Calculated properties

When a (101) slab of intermetallic Zr4CuGa in P4/mcc (4.1 Å thick) is calculated with DFT (PBEsol), the surface formation energy is 1.82 J/m2.
When a Ni_Pd center in intermetallic Hf4IrPd in P4/mcc (1 out of 4) is calculated with TM, the N(E) within ~0.4 eV of EF is 1.108 states/eV per atom.
We ran DFT (PBEsol) on a (100) slab of barium magnesium copper arsenide (BaMgCuAs2) in I-4m2 (4.2 Å thick) and found that its surface formation energy is 0.70 J/m2.
We ran HSE06+D3(BJ) on a Se_i^{0} center in Hf3 Se4 Te2 in C2/m (27-atom supercell, referenced to the pure elements) (remark: doubtful: it includes the strain energy of another functional's geometry) and found that its ΔEf is 1.10 eV.